Computed values

TiSi₂ (space group Fddd, No. 70), Nᵢ diffusion, a shortest and c longest, fastest direction ∥ [010] by PBEsol + harmonic transition-state theory on rescaled r2SCAN geometries and vibrations (remark: not checked against measurements) -> log₁₀ D (D in m²/s) at 100 °C -17.6, log₁₀ D (D in m²/s) at 400 °C -12.5, log₁₀ D (D in m²/s) at 800 °C -10.1, apparent activation energy of the diffusion coefficient at 400 °C 0.85 eV, base-10 logarithm of the Arrhenius prefactor for diffusion in m²/s at 400 °C -6.1